Computed values

| formula | symmetry | case | functional | midgap formation energy [eV] |
|---|---|---|---|---|
| Ba1 O8 P2 Si1 | C2/m | missing Ba atom, growth conditions giving the lowest defect formation energy | r2SCAN with HSE06 band edges | -0.68 |
| Zn2TaN3 | Cmc21 | Ti on Ta's site, in equilibrium with the phases into which the crystal would decompose | r2SCAN with HSE06 band edges | 0.98 |